Cu2InAlSeS3 [No. 1], pair: Al In; PET-MAD, in a cluster expansion on structures that the potential relaxed and DFT didn't; anti-site defect concentration at T = 1000 K (MLIP-trained CE) 50 %; energy of ordering from the cluster expansion of a machine-learned force field 3 meV atom⁻¹